When the Zr_Al defect in rhombohedral aluminum trifluoride is calculated with DFT (r2SCAN), the nearest-neighbour distance d_NN of Zr (neighbour: F), charge +1 is 1.99 Å, the off-center displacement of Zr (charge state +1) is 0.01 Å, the nearest-neighbour distance d_NN of Zr (neighbour: F), charge 0 is 2.05 Å, the off-center displacement of Zr (charge state 0) is 0.00 Å, the nearest-neighbour distance d_NN of Zr (neighbour: F), charge -1 is 1.96 Å and the off-center displacement of Zr (charge state -1) is 0.56 Å.